Computed values

Task: estimate the r²SCAN result for titanium-site chromium in Ti2AlC in P6_3/mmc, no. 194 (remark: not checked against measurements).
Answer: dissolution energy of Cr with elemental bulk Cr and Ti as reference states 1.53 eV

Task: estimate the RPBE on r²SCAN geometries result for platinum-site chromium in PtAl2 in Fm-3m, no. 225 (remark: not checked against measurements).
Answer: dissolution energy of Cr with elemental bulk Cr and Pt as reference states 3.96 eV